DFT results

- marcasite-type osmium diphosphide, temperature: 300, mass of: P, mass: 4.0: Boltzmann equation in r2SCAN, with P's mass set to 4 share of the lattice thermal conductivity that is tunnelling between modes at 300 K by the Boltzmann equation in r2SCAN, with one element's mass changed 0.0 %, share of the heat-carrying phonons' scattering that is by four-phonon collisions at 300 K by the Boltzmann equation in r2SCAN, with one element's mass changed 2 %, free path beyond which half of the heat is carried at 300 K by the Boltzmann equation in r2SCAN, with one element's mass changed 486.5 nm
- BiSrO2Br (Cmcm, no. 63), temperature: 300, mass of: Br, mass: 35.5: Boltzmann equation in r2SCAN, with Br's mass set to 35.5 share of the lattice thermal conductivity that is tunnelling between modes at 300 K by the Boltzmann equation in r2SCAN, with one element's mass changed 4 %, share of the heat-carrying phonons' scattering that is by four-phonon collisions at 300 K by the Boltzmann equation in r2SCAN, with one element's mass changed 10 %, free path beyond which half of the heat is carried at 300 K by the Boltzmann equation in r2SCAN, with one element's mass changed 19.9 nm